Within DFT (r2SCAN), the (11-26) surface plane of strontium copper silicide (SrCu2Si) (R-3m) is found to have a surface energy of 1.0 J/m².
AgAlP2Se6 (P-31c) was studied in hybrid DFT (HSE06), where its volume equals 26 Å³ per atom.
lithium telluride (Li2Te) (Pnma) was studied in hybrid DFT (HSE06), where its theoretical least direct gap equals 3.41 eV, its theoretical band gap with spin-orbit coupling equals 2.87 eV, its density equals 3.71 g/cm³ and its energy above competing phases equals 45 meV/atom. As measured, Li2Te (fluorite, Fm-3m) has a density of 3.39 g/cm³ (X-ray).
YCF (C2/m) was studied in DFT (r2SCAN), where its energy of formation equals -2.2 eV per atom.